Relaxed structures from a DFT study of Ag on Zn's site next to Ga on Zn's site in ZnO (P63mc)

They can include metastable forms and reference structures, such as a clean host or a free molecule. Learned potentials proposed many of the starting structures, and made any amorphous part.

A periodic cell (AgGaO150Zn148, charge +1, net moment 1 μB), relaxed in DD-r2SCAN (23.1% exact exchange):
300
Lattice="16.1289 0 0 -8.0644 13.968 0 0 0 15.5288" pbc="T T T"
Zn 0.004 1.863 0.001
Zn 6.449 1.868 0.007
Zn 9.678 1.864 0.013
Zn 12.906 1.861 0.009
Zn 8.062 4.662 0
Zn 11.294 4.657 0.003
Zn -1.617 10.24 0.004
Zn 4.833 10.246 0.001
Zn -6.458 13.037 -0.001
Zn -3.231 13.036 0.004
Zn -0.008 13.041 0.002
Zn 3.211 13.033 0.024
Zn 6.443 13.038 0.005
O -0.001 1.86 1.97
O 3.227 1.861 1.965
O 6.456 1.861 1.977
O 9.676 1.858 1.98
O 12.902 1.859 1.975
O -1.612 4.653 1.967
O 1.614 4.655 1.964
O 4.838 4.659 1.965
O 8.064 4.659 1.968
O 11.292 4.653 1.971
O -3.225 7.447 1.965
O 0.001 7.45 1.964
O 3.223 7.457 1.965
O 6.449 7.454 1.963
O 9.675 7.45 1.963
O -4.844 10.243 1.966
O -1.614 10.248 1.974
O 4.834 10.249 1.967
O 8.059 10.244 1.967
O 1.611 10.259 1.966
O -6.456 13.037 1.968
O -3.224 13.035 1.974
O -0.001 13.039 1.971
O 3.215 13.034 1.986
O 6.443 13.037 1.972
Zn 1.616 0.931 2.583
Zn 4.837 0.932 2.584
Zn 8.063 0.929 2.604
Zn 11.292 0.934 2.596
Zn 14.519 0.932 2.592
Zn 0.003 3.725 2.583
Zn 3.227 3.724 2.581
Zn 6.45 3.73 2.583
Zn 9.676 3.73 2.583
Zn 12.906 3.726 2.588
Zn -1.612 6.517 2.581
Zn 1.613 6.517 2.58
Zn 4.836 6.522 2.578
Zn 8.061 6.522 2.582
Zn 11.288 6.52 2.579
Zn -3.231 9.31 2.576
Zn 0.001 9.31 2.576
Zn 3.221 9.317 2.584
Zn 6.447 9.313 2.585
Zn 9.673 9.311 2.581
Zn -4.843 12.104 2.582
Zn -1.613 12.107 2.599
Zn 1.6 12.109 2.614
Zn 4.836 12.105 2.597
Zn 8.061 12.105 2.584
O 4.837 6.522 4.549
O 11.288 6.519 4.549
O -3.232 9.307 4.546
O 0.003 9.307 4.548
O 1.618 0.93 4.554
O 4.84 0.93 4.556
O 8.067 0.925 4.584
O 11.297 0.934 4.567
O 14.519 0.93 4.565
O 0.003 3.724 4.554
O 3.229 3.722 4.552
O 6.453 3.729 4.554
O 9.678 3.729 4.554
O 12.907 3.723 4.559
O -1.611 6.516 4.551
O 1.615 6.517 4.551
O 8.062 6.521 4.552
O 3.223 9.318 4.557
O 6.445 9.315 4.557
O 9.673 9.312 4.552
O -4.842 12.102 4.553
O -1.608 12.107 4.577
O 1.598 12.114 4.59
O 4.836 12.106 4.569
O 8.06 12.106 4.556
Zn 0.008 1.864 5.168
Zn 3.228 1.863 5.172
Zn 6.444 1.871 5.167
Zn 9.685 1.874 5.163
Zn 12.912 1.868 5.177
Zn -1.607 4.657 5.169
Zn 1.617 4.655 5.166
Zn 4.837 4.661 5.164
Zn 8.064 4.662 5.168
Zn 11.294 4.661 5.164
Zn -3.226 7.445 5.163
Zn 0.001 7.444 5.167
Zn 3.224 7.45 5.164
Zn 6.45 7.45 5.167
Zn 9.677 7.45 5.166
Zn -4.841 10.239 5.166
Zn -1.617 10.227 5.152
Zn 1.607 10.236 5.172
Zn 4.836 10.24 5.177
Zn 8.063 10.241 5.167
Zn -6.453 13.036 5.165
Zn -3.236 13.037 5.166
Zn -0.013 13.041 5.22
Zn 3.226 13.04 5.168
Zn 6.454 13.037 5.174
O 0.01 1.861 7.141
O 3.235 1.859 7.146
O 6.449 1.874 7.142
O 9.708 1.877 7.143
O -1.605 4.651 7.142
O 1.621 4.651 7.138
O 4.836 4.663 7.135
O 8.069 4.658 7.142
O 11.302 4.659 7.135
O -3.223 7.436 7.132
O 0.004 7.44 7.14
O 9.676 7.449 7.138
O 3.224 7.453 7.136
O 6.45 7.453 7.14
O -4.84 10.237 7.138
O -1.617 10.209 7.122
O 1.604 10.242 7.147
O 8.062 10.242 7.139
O -6.459 13.037 7.137
O -3.238 13.034 7.141
O 3.231 13.047 7.149
O 12.912 1.863 7.16
O 4.833 10.252 7.159
O -0.021 13.045 7.233
O 6.447 13.036 7.155
Zn 11.303 0.939 7.733
Zn 8.078 0.99 7.736
Zn -1.661 12.053 7.733
Zn 1.624 12.097 7.741
Zn 4.842 12.107 7.736
Zn 1.622 0.928 7.755
Zn 4.845 0.927 7.758
Zn 14.534 0.935 7.753
Zn 0.01 3.724 7.753
Zn 3.232 3.723 7.755
Zn 6.448 3.742 7.754
Zn 9.687 3.748 7.757
Zn 12.91 3.736 7.754
Zn -1.611 6.514 7.754
Zn 1.618 6.511 7.752
Zn 4.836 6.523 7.753
Zn 8.064 6.523 7.755
Zn 11.289 6.521 7.751
Zn -3.237 9.293 7.756
Zn -0.006 9.296 7.754
Zn 3.218 9.306 7.757
Zn 6.454 9.31 7.753
Zn 9.675 9.309 7.755
Zn -4.853 12.097 7.753
Zn 8.068 12.1 7.752
O 1.625 0.925 9.729
O 4.869 0.912 9.737
O 14.53 0.93 9.729
O 8.138 1.196 9.706
O 0.007 3.719 9.726
O 3.236 3.716 9.729
O 12.906 3.71 9.732
O 6.444 3.774 9.724
O 9.718 3.767 9.728
O -1.608 6.507 9.729
O 1.62 6.508 9.725
O 4.836 6.534 9.724
O 8.061 6.529 9.727
O 11.283 6.518 9.722
O -3.266 9.252 9.724
O 0.012 9.3 9.73
O 3.229 9.307 9.728
O 6.439 9.331 9.728
O 9.663 9.308 9.726
O -1.822 11.903 9.702
O -4.894 12.088 9.723
O 1.822 12.085 9.712
O 8.039 12.1 9.726
O 11.319 0.832 9.768
O 4.784 12.166 9.768
Ag -0.273 13.18 10.217
Zn 0.023 1.865 10.347
Zn 3.24 1.855 10.343
Zn -1.6 4.648 10.346
Zn 1.622 4.647 10.344
Zn 4.828 4.681 10.349
Zn 8.076 4.667 10.341
Zn 0.011 7.427 10.346
Zn 3.223 7.446 10.348
Zn 6.45 7.457 10.341
Zn 9.676 7.45 10.345
Zn -4.846 10.227 10.344
Zn 1.613 10.229 10.344
Zn 4.83 10.227 10.347
Zn 8.064 10.239 10.349
Ga 3.242 13.031 10.339
Zn 6.429 1.934 10.359
Zn 9.763 1.947 10.39
Zn 12.951 1.873 10.359
Zn 11.32 4.682 10.362
Zn -3.231 7.411 10.356
Zn -1.643 10.108 10.384
Zn -6.479 13.035 10.351
Zn -3.305 13.017 10.36
Zn 6.478 13.054 10.362
O 3.22 13.044 12.204
O 0.004 1.86 12.316
O 3.232 1.859 12.314
O 6.447 1.878 12.321
O 9.699 1.866 12.339
O 12.906 1.853 12.318
O -1.609 4.648 12.316
O 1.617 4.653 12.315
O 4.836 4.665 12.319
O 8.07 4.655 12.315
O 11.299 4.653 12.329
O -3.225 7.438 12.325
O 0.003 7.447 12.316
O 9.677 7.448 12.317
O 3.221 7.458 12.318
O 6.446 7.457 12.313
O -4.842 10.239 12.318
O -1.617 10.222 12.341
O 8.055 10.247 12.319
O 1.605 10.256 12.312
O 4.825 10.257 12.31
O -6.466 13.036 12.32
O -3.243 13.034 12.322
O 6.438 13.041 12.322
O -0.043 13.065 12.346
Zn 1.62 0.932 12.938
Zn 4.841 0.93 12.942
Zn 0.007 3.724 12.938
Zn 3.229 3.722 12.935
Zn 6.448 3.745 12.944
Zn 12.912 3.726 12.946
Zn -1.609 6.512 12.938
Zn 1.615 6.512 12.937
Zn 4.835 6.527 12.938
Zn 8.059 6.523 12.931
Zn 11.286 6.52 12.945
Zn 0.003 9.3 12.949
Zn 3.216 9.313 12.94
Zn 6.444 9.314 12.935
Zn 9.669 9.311 12.934
Zn -4.858 12.098 12.944
Zn -1.654 12.082 12.947
Zn 1.578 12.106 12.909
Zn 4.849 12.098 12.949
Zn 8.059 12.104 12.946
Zn 11.303 0.948 12.963
Zn 14.531 0.937 12.951
Zn 8.059 0.976 12.953
Zn 9.68 3.745 12.956
Zn -3.243 9.297 12.951
O 1.613 0.93 14.906
O 4.844 0.929 14.911
O 8.066 0.937 14.913
O 11.29 0.919 14.91
O 14.514 0.93 14.913
O 0.001 3.722 14.906
O 3.227 3.723 14.904
O 6.452 3.727 14.911
O 9.678 3.723 14.919
O 12.903 3.718 14.911
O -1.611 6.515 14.907
O 1.613 6.519 14.905
O 4.835 6.525 14.906
O 8.06 6.521 14.901
O 11.287 6.517 14.912
O -3.23 9.31 14.917
O 0.002 9.317 14.915
O 3.218 9.323 14.905
O 6.441 9.32 14.903
O 9.67 9.313 14.904
O -4.844 12.106 14.911
O -1.615 12.104 14.91
O 1.609 12.123 14.868
O 4.818 12.116 14.899
O 8.053 12.108 14.912
Zn 3.227 1.862 15.524
Zn -1.61 4.654 15.527
Zn 1.615 4.655 15.523
Zn 4.835 4.661 15.524
Zn -3.225 7.444 15.526
Zn 0.001 7.448 15.525
Zn 3.222 7.456 15.524
Zn 6.449 7.454 15.523
Zn 9.673 7.451 15.523
Zn -4.847 10.241 15.527
Zn 8.059 10.242 15.527
Zn 1.609 10.259 15.525

A periodic cell (AgGaO150Zn148), relaxed in DD-r2SCAN (23.1% exact exchange):
300
Lattice="16.1289 0 0 -8.0644 13.968 0 0 0 15.5288" pbc="T T T"
Zn 0.001 1.865 0.005
Zn 6.44 1.875 0.002
Zn 9.689 1.872 0.012
Zn 12.905 1.863 0.006
Zn -1.613 4.656 0.002
Zn 11.293 4.658 0
Zn 3.226 7.446 0.001
Zn -1.618 10.229 0.002
Zn 1.618 10.23 0.012
Zn 4.839 10.243 0.004
Zn 8.065 10.24 0
Zn 3.241 13.04 0.039
Zn 6.454 13.039 0.01
O 0.005 13.035 1.925
O -0.004 1.863 1.974
O 3.217 1.868 1.958
O 6.446 1.87 1.971
O 9.69 1.867 1.979
O 12.907 1.863 1.973
O -1.614 4.654 1.971
O 1.611 4.657 1.967
O 4.835 4.66 1.963
O 8.066 4.66 1.96
O 11.293 4.656 1.969
O -3.227 7.444 1.963
O 0 7.443 1.963
O 9.676 7.449 1.965
O 3.226 7.451 1.97
O 6.452 7.452 1.967
O -4.844 10.24 1.956
O -1.614 10.232 1.972
O 1.618 10.236 1.979
O 4.841 10.245 1.972
O 8.062 10.243 1.97
O -6.458 13.039 1.965
O -3.237 13.04 1.968
O 3.238 13.04 1.998
O 6.45 13.037 1.977
Zn -1.607 12.111 2.546
Zn 1.614 0.932 2.585
Zn 4.831 0.936 2.57
Zn 8.063 0.922 2.553
Zn 11.296 0.937 2.6
Zn 14.517 0.932 2.597
Zn 0.001 3.727 2.588
Zn 3.226 3.726 2.582
Zn 6.451 3.732 2.578
Zn 9.675 3.731 2.584
Zn 12.903 3.726 2.592
Zn -1.614 6.519 2.585
Zn 1.613 6.518 2.586
Zn 4.839 6.518 2.585
Zn 8.064 6.518 2.584
Zn 11.289 6.519 2.583
Zn -3.233 9.309 2.575
Zn 0 9.305 2.58
Zn 3.23 9.31 2.594
Zn 6.453 9.31 2.591
Zn 9.678 9.311 2.583
Zn -4.844 12.101 2.575
Zn 1.601 12.108 2.569
Zn 4.846 12.1 2.606
Zn 8.066 12.104 2.59
O 4.829 0.938 4.534
O 8.065 0.93 4.532
O 6.452 3.735 4.545
O -3.236 9.307 4.541
O 0.004 9.305 4.546
O -4.848 12.099 4.541
O -1.613 12.106 4.524
O 1.612 12.106 4.547
O 1.612 0.932 4.554
O 11.298 0.934 4.567
O 14.515 0.931 4.569
O -0.001 3.726 4.559
O 3.225 3.727 4.552
O 9.676 3.731 4.552
O 12.904 3.723 4.563
O -1.613 6.518 4.555
O 1.612 6.519 4.556
O 4.839 6.52 4.555
O 8.064 6.519 4.555
O 11.289 6.518 4.553
O 3.232 9.313 4.564
O 6.451 9.312 4.563
O 9.676 9.31 4.553
O 4.846 12.101 4.575
O 8.063 12.106 4.561
Zn 6.446 1.864 5.14
Zn -1.617 10.241 5.136
Zn -3.231 13.039 5.134
Zn 0.005 1.865 5.173
Zn 3.227 1.864 5.172
Zn 9.671 1.865 5.152
Zn 12.906 1.867 5.186
Zn -1.612 4.66 5.174
Zn 1.615 4.657 5.172
Zn 4.839 4.655 5.171
Zn 8.062 4.656 5.176
Zn 11.287 4.658 5.173
Zn -0.001 7.449 5.175
Zn 3.225 7.447 5.173
Zn 6.452 7.446 5.174
Zn 9.678 7.449 5.172
Zn -3.227 7.452 5.171
Zn -4.838 10.243 5.172
Zn 1.609 10.242 5.162
Zn 4.841 10.237 5.187
Zn 8.068 10.241 5.173
Zn -6.447 13.037 5.171
Zn -0.008 13.038 5.153
Zn 3.223 13.035 5.157
Zn 6.458 13.038 5.183
O 0.001 1.865 7.145
O 3.22 1.868 7.141
O 6.433 1.87 7.102
O 9.697 1.865 7.121
O -1.614 4.656 7.146
O 1.613 4.658 7.143
O 4.837 4.658 7.14
O 8.064 4.651 7.145
O 11.29 4.656 7.142
O -3.228 7.446 7.138
O 0 7.447 7.145
O 6.453 7.449 7.145
O 9.675 7.449 7.142
O 3.226 7.45 7.143
O -4.837 10.245 7.141
O -1.614 10.219 7.095
O 1.61 10.24 7.134
O 8.066 10.241 7.144
O -6.455 13.039 7.14
O -0.002 13.032 7.127
O 3.238 13.043 7.134
O -3.248 13.052 7.094
O 12.903 1.862 7.166
O 4.839 10.248 7.167
O 6.452 13.036 7.161
Zn 4.841 0.928 7.748
Zn 8.053 0.941 7.728
Zn 11.283 0.931 7.729
Zn -0.011 9.317 7.749
Zn -1.638 12.095 7.711
Zn 1.606 12.108 7.729
Zn 4.839 12.108 7.74
Zn 1.618 0.931 7.759
Zn 14.526 0.935 7.76
Zn 0.003 3.729 7.757
Zn 3.228 3.726 7.76
Zn 6.448 3.713 7.762
Zn 9.675 3.719 7.762
Zn 12.901 3.735 7.758
Zn -1.616 6.523 7.759
Zn 1.613 6.52 7.76
Zn 4.839 6.516 7.759
Zn 8.066 6.512 7.761
Zn 11.289 6.52 7.757
Zn -3.22 9.316 7.761
Zn 3.215 9.31 7.763
Zn 6.459 9.306 7.76
Zn 9.685 9.311 7.76
Zn -4.829 12.111 7.761
Zn 8.076 12.101 7.757
O 8.07 1.179 9.628
O -1.877 11.95 9.604
O 1.603 0.936 9.731
O 4.826 0.936 9.722
O 14.517 0.936 9.735
O -0.004 3.727 9.729
O 3.216 3.73 9.732
O 9.712 3.743 9.731
O 12.901 3.709 9.734
O 6.43 3.762 9.727
O -1.611 6.51 9.732
O 1.609 6.519 9.732
O 4.839 6.527 9.729
O 8.065 6.518 9.732
O 11.286 6.512 9.727
O -3.255 9.261 9.726
O 0.006 9.318 9.726
O 3.243 9.29 9.732
O 6.448 9.324 9.734
O 9.672 9.307 9.73
O 1.913 12.027 9.67
O -4.9 12.103 9.725
O 8.046 12.1 9.729
O 11.307 0.822 9.765
O 4.814 12.163 9.771
Zn 3.223 1.866 10.344
Zn 6.437 1.88 10.34
Zn 8.067 4.643 10.333
Zn -1.612 4.654 10.349
Zn 1.608 4.659 10.348
Zn 4.826 4.667 10.349
Zn 6.454 7.448 10.343
Zn 9.679 7.447 10.345
Zn -0.003 7.453 10.345
Zn -4.832 10.245 10.334
Zn -1.64 10.212 10.347
Zn 4.835 10.225 10.345
Zn -3.265 13.036 10.34
Ga 3.263 13.024 10.341
Zn 0.006 1.874 10.351
Zn 9.669 1.884 10.356
Zn 12.923 1.87 10.357
Zn 11.302 4.668 10.359
Zn -3.232 7.427 10.354
Zn 3.225 7.435 10.351
Zn 1.62 10.216 10.351
Zn 8.073 10.239 10.351
Zn -6.473 13.044 10.351
Ag -0.09 13.019 10.421
Zn 6.491 13.059 10.365
O 3.245 13.034 12.207
O -0.003 1.865 12.321
O 3.224 1.864 12.317
O 6.448 1.874 12.318
O 9.691 1.864 12.32
O 12.9 1.852 12.32
O -1.614 4.651 12.319
O 1.609 4.658 12.32
O 4.832 4.663 12.321
O 8.068 4.655 12.311
O 11.298 4.655 12.328
O -3.226 7.44 12.325
O 3.226 7.447 12.322
O 9.677 7.448 12.318
O 0.001 7.453 12.317
O 6.45 7.453 12.316
O -4.842 10.242 12.313
O -1.617 10.235 12.322
O 1.627 10.24 12.319
O 8.06 10.246 12.321
O 4.837 10.251 12.313
O -6.465 13.042 12.323
O -3.238 13.036 12.318
O 6.45 13.043 12.327
O 0.013 13.041 12.686
Zn 1.615 0.935 12.937
Zn 4.843 0.929 12.93
Zn 11.285 0.943 12.948
Zn 0.001 3.728 12.942
Zn 3.224 3.725 12.934
Zn 6.448 3.733 12.93
Zn 9.678 3.733 12.938
Zn 12.906 3.724 12.944
Zn -1.61 6.518 12.936
Zn 1.611 6.519 12.937
Zn 4.84 6.52 12.939
Zn 8.063 6.516 12.929
Zn 11.287 6.519 12.942
Zn -3.232 9.307 12.932
Zn -0.002 9.319 12.936
Zn 3.231 9.3 12.943
Zn 6.453 9.309 12.937
Zn 9.678 9.311 12.931
Zn -4.847 12.104 12.929
Zn 8.068 12.102 12.948
Zn 14.523 0.938 12.951
Zn 8.057 0.968 12.97
Zn -1.64 12.094 12.963
Zn 1.627 12.078 12.975
Zn 4.865 12.094 12.951
O 1.606 0.933 14.907
O 4.834 0.935 14.904
O 11.297 0.919 14.902
O 14.516 0.931 14.916
O -0.002 3.724 14.911
O 3.222 3.729 14.905
O 6.448 3.736 14.902
O 9.684 3.729 14.907
O 12.904 3.72 14.911
O -1.612 6.514 14.906
O 1.614 6.518 14.907
O 4.84 6.523 14.909
O 8.063 6.52 14.901
O 11.287 6.517 14.91
O -3.232 9.303 14.904
O 0.005 9.31 14.908
O 3.234 9.307 14.91
O 6.448 9.316 14.906
O 9.672 9.311 14.903
O -4.852 12.105 14.902
O 1.664 12.089 14.945
O 4.84 12.111 14.902
O 8.057 12.104 14.914
O 8.068 0.973 14.956
O -1.644 12.086 14.951
Zn 0.002 13.037 15.446
Zn 3.222 1.866 15.517
Zn 1.612 4.657 15.526
Zn 4.835 4.66 15.521
Zn 8.065 4.657 15.518
Zn -3.226 7.445 15.522
Zn 0 7.447 15.522
Zn 9.675 7.45 15.523
Zn 6.453 7.451 15.525
Zn -4.84 10.243 15.515
Zn -6.456 13.039 15.524
Zn -3.241 13.041 15.526

A periodic cell (AgGaO150Zn148, charge +1, net moment 1 μB), relaxed in r2SCAN:
300
Lattice="16.1778 0 0 -8.0889 14.0103 0 0 0 15.6339" pbc="T T T"
Zn 0.004 1.869 0.005
Zn 6.466 1.876 0.011
Zn 9.71 1.873 0.017
Zn 12.946 1.868 0.012
Zn -1.614 4.668 0.002
Zn 8.087 4.676 0.003
Zn 11.329 4.672 0.006
Zn -3.235 7.467 0
Zn 0.001 7.47 -0.001
Zn 3.232 7.477 -0.001
Zn -4.861 10.273 0
Zn -1.623 10.269 0.008
Zn 1.615 10.285 0.001
Zn 4.848 10.277 0.004
Zn 8.084 10.273 0.001
Zn -6.477 13.077 0.002
Zn -3.243 13.077 0.008
Zn -0.006 13.081 0.002
Zn 3.225 13.073 0.028
Zn 6.464 13.077 0.009
O -0.001 1.866 1.981
O 3.237 1.868 1.975
O 6.474 1.869 1.987
O 9.708 1.866 1.991
O 12.942 1.865 1.984
O -1.616 4.668 1.978
O 1.619 4.67 1.974
O 4.853 4.673 1.975
O 8.088 4.673 1.978
O 11.327 4.668 1.981
O -3.235 7.469 1.975
O 0.001 7.472 1.974
O 3.233 7.479 1.976
O 6.469 7.477 1.974
O 9.704 7.473 1.974
O -4.858 10.274 1.975
O -1.619 10.276 1.984
O 1.617 10.286 1.977
O 4.85 10.28 1.978
O 8.083 10.275 1.978
O -6.475 13.076 1.978
O -3.236 13.075 1.984
O 0 13.078 1.979
O 3.229 13.075 1.996
O 6.463 13.076 1.983
Zn 1.62 0.934 2.604
Zn 4.851 0.935 2.605
Zn 8.087 0.933 2.618
Zn 11.327 0.937 2.617
Zn 14.563 0.934 2.613
Zn 0.003 3.737 2.604
Zn 3.236 3.736 2.602
Zn 6.469 3.742 2.605
Zn 9.705 3.742 2.604
Zn 12.945 3.737 2.608
Zn -1.617 6.537 2.602
Zn 1.618 6.537 2.601
Zn 4.851 6.541 2.6
Zn 8.086 6.542 2.603
Zn 11.322 6.54 2.6
Zn -3.241 9.337 2.596
Zn 0.001 9.337 2.597
Zn 3.232 9.344 2.605
Zn 6.467 9.341 2.606
Zn 9.702 9.34 2.602
Zn -4.858 12.14 2.603
Zn -1.618 12.143 2.612
Zn 1.607 12.145 2.628
Zn 4.853 12.141 2.618
Zn 8.086 12.142 2.605
O 1.622 0.933 4.582
O 4.855 0.933 4.584
O 8.092 0.931 4.604
O 11.331 0.937 4.595
O 14.562 0.933 4.593
O 0.003 3.735 4.582
O 3.238 3.734 4.58
O 6.472 3.74 4.583
O 9.707 3.741 4.583
O 12.946 3.734 4.587
O -1.616 6.536 4.579
O 1.619 6.536 4.579
O 4.852 6.541 4.578
O 8.087 6.54 4.581
O 11.322 6.539 4.577
O -3.242 9.335 4.573
O 0.004 9.334 4.575
O 3.234 9.345 4.585
O 6.465 9.343 4.586
O 9.703 9.34 4.579
O -4.856 12.139 4.581
O -1.615 12.142 4.597
O 1.607 12.148 4.61
O 4.852 12.142 4.597
O 8.085 12.143 4.584
Zn 0.008 1.87 5.206
Zn 3.238 1.869 5.21
Zn 6.465 1.875 5.204
Zn 9.713 1.879 5.2
Zn 12.951 1.873 5.217
Zn -1.612 4.671 5.207
Zn 1.622 4.669 5.205
Zn 4.852 4.674 5.204
Zn 8.089 4.675 5.208
Zn 11.328 4.675 5.203
Zn -3.236 7.468 5.201
Zn 0.001 7.467 5.206
Zn 3.234 7.472 5.203
Zn 6.47 7.472 5.206
Zn 9.706 7.473 5.204
Zn -4.856 10.27 5.205
Zn -1.621 10.259 5.186
Zn 1.612 10.267 5.209
Zn 4.851 10.27 5.216
Zn 8.088 10.273 5.205
Zn -6.472 13.076 5.204
Zn -3.244 13.076 5.201
Zn -0.011 13.079 5.238
Zn 3.236 13.079 5.205
Zn 6.474 13.076 5.213
O 0.01 1.867 7.186
O 3.245 1.864 7.191
O 6.469 1.876 7.187
O 9.734 1.881 7.186
O 12.95 1.869 7.206
O -1.61 4.666 7.187
O 1.626 4.666 7.184
O 4.852 4.675 7.182
O 8.093 4.671 7.188
O 11.334 4.672 7.181
O -3.233 7.46 7.178
O 0.004 7.463 7.185
O 3.234 7.475 7.182
O 6.469 7.475 7.186
O 9.705 7.471 7.183
O -1.622 10.24 7.163
O -4.854 10.27 7.184
O 1.608 10.273 7.191
O 4.847 10.282 7.205
O 8.087 10.273 7.185
O -6.476 13.076 7.183
O -3.246 13.075 7.183
O -0.016 13.081 7.247
O 3.241 13.086 7.194
O 6.468 13.075 7.201
Zn 1.627 0.932 7.811
Zn 4.859 0.929 7.815
Zn 11.335 0.942 7.788
Zn 14.578 0.938 7.809
Zn 8.1 0.978 7.79
Zn 0.009 3.736 7.809
Zn 3.242 3.734 7.812
Zn 6.468 3.749 7.811
Zn 12.948 3.748 7.81
Zn 9.715 3.756 7.812
Zn -1.617 6.535 7.81
Zn 1.622 6.531 7.809
Zn 4.851 6.541 7.809
Zn 8.088 6.542 7.811
Zn 11.324 6.541 7.806
Zn -3.244 9.323 7.812
Zn -0.007 9.326 7.809
Zn 3.227 9.334 7.813
Zn 6.474 9.337 7.809
Zn 9.706 9.337 7.81
Zn -4.864 12.135 7.81
Zn -1.657 12.096 7.781
Zn 1.625 12.135 7.795
Zn 4.856 12.144 7.793
Zn 8.094 12.137 7.807
O -1.854 11.926 9.74
O 11.35 0.84 9.83
O 1.628 0.929 9.792
O 4.879 0.917 9.799
O 14.573 0.933 9.791
O 8.161 1.219 9.753
O 0.007 3.731 9.789
O 3.244 3.728 9.792
O 12.945 3.722 9.794
O 6.462 3.781 9.788
O 9.747 3.782 9.79
O -1.612 6.526 9.792
O 1.624 6.529 9.788
O 8.084 6.548 9.79
O 11.316 6.537 9.784
O 4.85 6.553 9.787
O -3.28 9.276 9.786
O 0.01 9.331 9.793
O 3.236 9.336 9.792
O 9.692 9.337 9.788
O 6.457 9.359 9.79
O -4.908 12.127 9.787
O 1.816 12.122 9.772
O 8.064 12.137 9.789
O 4.8 12.2 9.83
Ag -0.289 13.222 10.29
Zn 0.021 1.872 10.421
Zn 3.248 1.862 10.418
Zn 6.45 1.932 10.433
Zn 12.989 1.88 10.433
Zn -1.605 4.662 10.42
Zn 1.626 4.662 10.418
Zn 4.841 4.694 10.423
Zn 8.099 4.681 10.414
Zn 11.355 4.697 10.437
Zn -3.242 7.43 10.431
Zn 0.009 7.452 10.419
Zn 3.232 7.469 10.421
Zn 6.469 7.48 10.415
Zn 9.705 7.473 10.418
Zn -4.861 10.26 10.415
Zn 1.613 10.264 10.42
Zn 4.843 10.257 10.42
Zn 8.088 10.27 10.423
Zn -6.499 13.076 10.425
Zn -3.307 13.057 10.433
Ga 3.246 13.07 10.412
Zn 6.498 13.094 10.436
Zn 9.789 1.957 10.464
Zn -1.654 10.139 10.454
O 3.232 13.082 12.29
O 0.004 1.866 12.397
O 3.242 1.864 12.395
O 6.47 1.882 12.403
O 9.726 1.872 12.419
O 12.945 1.859 12.4
O -1.614 4.663 12.396
O 1.621 4.668 12.395
O 4.85 4.679 12.4
O 8.094 4.67 12.394
O 11.333 4.668 12.41
O -3.234 7.461 12.407
O 0.003 7.471 12.397
O 3.231 7.479 12.398
O 6.466 7.479 12.393
O 9.706 7.471 12.397
O -4.857 10.271 12.396
O -1.622 10.258 12.418
O 1.613 10.285 12.394
O 4.841 10.287 12.391
O 8.08 10.278 12.399
O -6.484 13.076 12.401
O -3.249 13.072 12.402
O 6.459 13.081 12.403
O -0.031 13.102 12.478
Zn 1.625 0.935 13.029
Zn 4.857 0.932 13.032
Zn 14.574 0.94 13.042
Zn 0.007 3.735 13.029
Zn 3.238 3.733 13.026
Zn 12.951 3.737 13.038
Zn 6.468 3.755 13.034
Zn 9.709 3.757 13.046
Zn -1.613 6.532 13.029
Zn 1.62 6.533 13.027
Zn 4.85 6.546 13.029
Zn 8.084 6.543 13.022
Zn 11.32 6.54 13.037
Zn -3.252 9.327 13.039
Zn 0.002 9.331 13.038
Zn 3.228 9.339 13.031
Zn 6.465 9.342 13.027
Zn 9.7 9.339 13.025
Zn -4.87 12.135 13.033
Zn -1.648 12.125 13.044
Zn 1.585 12.141 13.01
Zn 4.865 12.134 13.04
Zn 8.085 12.14 13.038
Zn 8.084 0.971 13.051
Zn 11.336 0.95 13.053
O 1.618 0.934 15.005
O 4.858 0.933 15.008
O 8.091 0.944 15.02
O 11.325 0.923 15.008
O 14.559 0.933 15.012
O 0.001 3.734 15.005
O 3.237 3.735 15.002
O 6.471 3.74 15.008
O 9.708 3.736 15.016
O 12.943 3.73 15.01
O -1.616 6.535 15.005
O 1.619 6.539 15.003
O 4.85 6.545 15.005
O 8.084 6.541 14.999
O 11.321 6.537 15.01
O -3.24 9.338 15.012
O 0.002 9.344 15.011
O 3.23 9.35 15.004
O 6.462 9.347 15.001
O 9.7 9.342 15.001
O -4.859 12.143 15.007
O -1.623 12.14 15.015
O 8.078 12.144 15.01
O 1.62 12.155 14.977
O 4.836 12.152 14.997
Zn 3.237 1.868 15.632
Zn 1.62 4.67 15.631
Zn 4.85 4.676 15.632
Zn 6.469 7.477 15.632
Zn 9.702 7.474 15.632
